compound & symmetry & case & theory & remark & result & experiment \\
\hline
(11$\bar{2}$0) CaCuAs surface & P$\bar{6}$m2, hexagonal & 8.1 Å thick layer & DFT (LDA) & doubtful: it includes the strain energy of another functional's geometry & surface formation energy 1.16 J m-2 & - \\
Au$_{5}$Ni$_{4}$ & I4/mmm, tetragonal & - & SevenNet-0 (machine-learned potential) & doubtful: it relaxed to a cell whose proportions differ from the given one's by over 8% & Hill-averaged shear modulus G$_{H}$ 22.77 GPa; polycrystalline Young's modulus (Hill) 65.08 GPa; stiffness matrix element C11 183.9 GPa; stiffness matrix element C12 149.6 GPa; stiffness matrix element C13 142.9 GPa; stiffness matrix element C33 156.1 GPa & - \\
ZrSHBr & - & freestanding sheet & DFT (LDA) & doubtful & IP 6.88 eV & - \\
Ca$_{2}$Ta$_{2}$O$_{7}$ & Fd$\bar{3}$m, cubic & germanium dopant on an oxygen site (Ge$_\text{O}$) (next to 4 Ca), substitution level 1/28 & r²SCAN+rVV10 & doubtful: it includes the strain energy of another functional's geometry & energy of substitution 10.18 eV & - \\
Ti$_{6}$VMoC$_{6}$N$_{2}$ & Pm, monoclinic & - & DFT (LDA) & doubtful: it includes the strain energy of another functional's geometry & mixing enthalpy with respect to R3m Ti$_{3}$MoC$_{3}$N and R3m Ti$_{3}$VC$_{3}$N -0.921 meV per atom & - \\
(11$\bar{2}$0) LaNiCu$_{2}$ surface & R3m, rhombohedral & 6.2 Å thick layer & r²SCAN+rVV10 & - & work function 3.50 eV & - \\
TaVRh$_{6}$ & P4/mmm, tetragonal & neutral vanadium-on-tantalum antisite, 32 atoms/cell & DFT-r2SCAN & - & mean outward relaxation of the nearest neighbours around the defect -0.032 Å; maximum host-atom displacement Δr$_{max}$ 0.035 Å & - \\
Rb$_{2}$P$_{3}$ & Fmmm, orthorhombic & - & DD-r²SCANH & - & theoretical maximum bandgap in the neighbourhood of the Fermi energy 2.058 eV; theoretical gap between the highest occupied and lowest unoccupied levels 2.058 eV & - \\
Mn3Fe4 & C2/m & (110) surface, 7.6 Å film & DFT-PBEsol & - & avg. NN distance r$_{NN}$ 2.317 Å; film thickness (nucleus to nucleus) 6.822 Å; minimum distance between any two atoms 2.242 Å & - \\
Na2PuCl6 & C2/m & - & DFT-PBEsol & - & theoretical energy band gap 0.39 eV & - \\
(010) PbSnSSe surface & Cm, monoclinic & 10.6 Å thick layer & HISS & - & electron affinity (EA) 3.93 eV & - \\
Co3Pd & P4/mmm & Ir substituting for Pd, 1 in 8 & DFT-r2SCAN & doubtful: it includes the strain energy of another functional's geometry & energy of substitution 0.18 eV & - \\
Pd3Ag2Sn & P2/m & In substituting for Pd (next to 6 Ag, 4 Pd and 2 Sn), 1 in 12 & DFT-HSE06 & - & energy of substitution 0.68 eV & - \\
(11$\bar{2}$0) HgSnBi$_{2}$ surface & R$\bar{3}$m, rhombohedral & 8.8 Å thick layer & rev-vdW-DF2 & - & work function 4.39 eV & - \\
CaCoAsO$_{4}$F & C2/c, monoclinic & - & DFT-r2SCAN & - & largest atomic spin magnetic moment 2.643 μB & - \\
(10$\bar{1}$0) Mg$_{3}$Ir$_{2}$CuIn$_{3}$ surface & P$\bar{6}$2m, hexagonal & 19.8 Å thick layer & HSEsol & - & theoretical energy band gap 0.00 eV & - \\
ZrTi$_{2}$Co$_{3}$Cu$_{6}$ & Fmmm, orthorhombic & - & PBEsol+DMFT & - & highest long-lived on-site d-electron moment in the paramagnetic (PM) phase 0.075 μB; highest instantaneous on-site magnetic moment of the d electrons 1.635 μB; quasiparticle mass enhancement factor m*/m$_{b}$ 1.150 & - \\
chalcopyrite AgAlTe$_{2}$ & - & titanium dopant on an aluminum site (Ti$_\text{Al}$), substitution level 1/8 & DD-RSH-CAM & - & theoretical maximum bandgap in the neighbourhood of the Fermi energy 2.156 eV; theoretical gap between the highest occupied and lowest unoccupied levels 2.156 eV; net μ$_{spin}$ per cell 1 μB; largest atomic spin magnetic moment 0.978 μB & undoped AgAlTe2 (chalcopyrite, I-42d): band gap = 2.27 eV (direct) \\
LaMn$_{7}$O$_{12}$ & Im$\bar{3}$, cubic & cobalt dopant on a manganese site (Co$_\text{Mn}$) (4-fold site), substitution level 1/14 & DFT-r2SCAN & - & energy of substitution 2.17 eV & - \\
ordered Ge$_{2}$Sn$_{0.5}$Si$_{0.5}$N$_{4}$ & R3m, rhombohedral & - & DFT-PBEsol & - & bulk modulus B 231 GPa & - \\
ordered Zr$_{0.5}$Ti$_{0.5}$AsTe$_{0.75}$Se$_{0.25}$ & C2, monoclinic & - & PET-OMAD-S (machine-learned potential) & - & Hill-averaged shear modulus G$_{H}$ 55.95 GPa; polycrystalline Young's modulus (Hill) 135.8 GPa; highest zone-center phonon frequency of the computed cell 278.3 cm-1; mixing enthalpy with respect to Imm2 ZrTiAs$_{2}$Te$_{2}$ and Imm2 ZrTiAs$_{2}$Se$_{2}$ 17.27 meV per atom; ν$_{H}$ 0.213; polycrystalline longitudinal sound velocity 4.681 km/s & - \\
TaCoNiAl & F-43m & (110) surface, 4.2 Å film & DFT (LDA) & doubtful: it includes the strain energy of another functional's geometry & surface formation energy 2.34 J m-2 & - \\
MoW2Ni3P3 & Amm2 & - & MACE-MPA-0 (machine-learned potential) & - & E$_{form}$ -0.45 eV per atom & - \\
La$_{9}$In$_{3}$O$_{2}$ & P$\bar{3}$m1, trigonal & germanium dopant on an indium site (Ge$_\text{In}$) (site 2 of 2), substitution level 1/6 & DFT-r2SCAN & - & energy of substitution 0.11 eV & - \\
K$_{2}$MgCl$_{2}$I$_{2}$ & I4/mmm, tetragonal & sulfur dopant on a chlorine site (S$_\text{Cl}$), substitution level 1/10 & DFT-r2SCAN & - & net μ$_{spin}$ per cell 1 μB; largest atomic spin magnetic moment 0.567 μB & - \\
(10$\bar{1}$0) Sr$_{2}$Au$_{3}$Al$_{6}$ surface & P$\bar{6}$2m, hexagonal & 6.9 Å thick layer & SG4 & doubtful & electronic DOS in a window of about ±0.2 eV centered on the Fermi energy 0.598 states/eV per atom & - \\
NbVO$_{5}$ & Pmn2$_{1}$, orthorhombic & - & r²SCAN+SOC & - & theoretical maximum bandgap in the neighbourhood of the Fermi energy 2.303 eV; theoretical gap between the highest occupied and lowest unoccupied levels 2.303 eV & - \\
(11$\bar{2}$0) AcCuF$_{6}$ surface & R$\bar{3}$m, rhombohedral & 10.7 Å thick layer & DFT-PBEsol & - & largest atomic spin magnetic moment 1.068 μB & - \\
HfTiGe & P4/nmm, tetragonal & neutral germanium-on-titanium antisite (Ge$_\text{Ti}$), 24 atoms/cell & SCAN+rVV10 & - & electronic DOS in a window of about ±0.4 eV centered on the Fermi energy 0.623 states/eV per atom & - \\
HfNbRh$_{6}$ & P$\bar{6}$m2, hexagonal & gold dopant on a rhodium site (Au$_\text{Rh}$) (site 2 of 2), substitution level 1/18 & DFT-r2SCAN & - & unit cell dimension a 5.548 Å; c lattice constant 4.454 Å; ⟨d$_{NN}$⟩ (dopant site, 12-fold coordination) 2.792 Å; ΔV$_{atom}$/V$_{atom}$ 0.871 % & - \\
MnMo5Ru2C4N4 & P-3m1 & far pair & DFT-HSE06 & doubtful: it includes the strain energy of another functional's geometry & pair binding energy (negative = bound) 0.265 eV & - \\
MgZrPdCu & F$\bar{4}$3m, cubic & - & PET-OMat-S (machine-learned potential) & - & average volume per atom 17.0 A^3/atom & - \\